[r²SCAN] amorphous InGaZnO4 quenched at 270 K/ps, O atom (bonded to 2 In and 2 Zn; 3.84 Å from the defect) at interstitial H (charge -1; as a hydroxyl; nearest metals Zn at 2.4 Å, Zn at 2.5 Å, Ga at 2.5 Å, Zn at 2.9 Å and Zn at 3.1 Å) (remark: not checked against measurements; a learned potential made the glass; metals trap two of the electrons, and in HSE06 such forms are almost never as stable as charge +1; without the cell's charged background, about 0.2 eV higher per unit of positive charge; with the core hole its sign may differ): ΔE_B(O 1s, initial state) with respect to the pristine-film O average = -0.05 eV, ΔE_B(O 1s, initial state) with respect to the same site in the defect-free cell = -0.03 eV